First-principles data

We ran PBEsol ΔSCF on r2SCAN+rVV10 geometries on a Cl atom (bonded to Al; accepting an H bond from O; one of 2 alike) of intact adsorbed AlMeCl2 on α-cristobalite SiO2(101) with 4.9 single silanols per nm² (coverage 0.61 per nm²) (remark: not checked against measurements) and found that its core-level Cl 2p3/2 binding-energy shift (relative to Cl bonded to Al in gaseous AlMeCl2) is -1.11 eV.